Simulation summary

cubic intermetallic Re12Fe17 in I-43m, No. 217; r2SCAN; largest atomic moment: 3.41 μB; magnetisation: 0.99 T; size of the spin polarisation at Fermi level: 28 %; lead of parallel spins over the best other order: -13 meV per magnetic atom